{"compound": "As1 Ga1", "system": "S–vacancy defect pair (SAs–VGa)", "method": "r²SCAN", "transition level above valence band (0/-1) [eV]": 0.10, "transition level above valence band (-1/-2) [eV]": 0.34}
{"compound": "(110) rutile VO2 surface", "space_group": "P4_2/mnm", "system": "outermost layer O, subsurface V2O2", "method": "r²SCAN", "outer atoms move out from slab middle (O) [Å]": 0.12}
{"compound": "(0001) Ag1 Ga1 Sr1 surface", "space_group": "P-6m2", "system": "outermost layer Sr, subsurface AgGa", "method": "r²SCAN", "work function [eV]": 2.4}
{"compound": "β-La2WO6", "space_group": "P212121", "system": "(001) surface, ending in O over O and 2 O, from the bulk band edges", "method": "r²SCAN", "ionization energy [eV]": 5.9}